PBEsol on r²SCAN geometries gives the model's 36 Si atoms bonded to four O in the amorphous SiO2 in a stack of Pt/a-SiO2/Pt junction with (111)-oriented electrodes (remark: atoms' shifts narrowly missed their lab check; one small model of the interface; the stack has a lower, rebuilt form; the shift's zero is unsure by a few tenths of an eV; the frozen core made Si's shifts 12% too large in test molecules) an average initial-state Si 2p core-level shift relative to the mean line in amorphous SiO2 3 to 5.5 Å from the metal of -0.01 eV, a lowest silicon 2p core-level binding-energy shift (initial state) from the average over the amorphous SiO2 region 3 to 5.5 Å from the metal of -0.59 eV and a maximum Si 2p initial-state CLS with respect to the average line position 3–5.5 Å from the metal in a-SiO2 of 0.27 eV.